First-principles data

Q: What does GW (G0W0 from PBE) give for CaHgGeSe3 [P-6]?
A: The computed band gap is 1.53 eV.

Task: estimate the HSE06 result for InO7ScSi2 [C2].
Answer: computed band gap 5.48 eV

Q: What does HSE06@PBE give for Li2PdH4 [I4/mmm] (+1.5% biaxial strain in the (001) plane)?
A: The computed band gap is 2.41 eV.

Q: What does PBE give for InSi [I-4m2] (under an applied pressure of 1 GPa)?
A: The computed band gap is 0.00 eV.

Q: What does r2SCAN give for Cd3Se4Zn [P2_1]?
A: The computed band gap is 1.21 eV.

Q: What does TPSS give for Hf2CN [C2/m]?
A: The computed band gap is 0.00 eV.

Task: estimate the GW (G0W0 from LDA) result for cuprite Cu2O.
Answer: computed band gap 1.30 eV
In experiments on it, the band gap is 2.1 eV (direct).

Q: What does PBE0@PBE give for a sheet of As4Se3S3 (+4% uniaxial strain along a shortest lattice vector, other dimensions held)?
A: The computed band gap is 3.37 eV.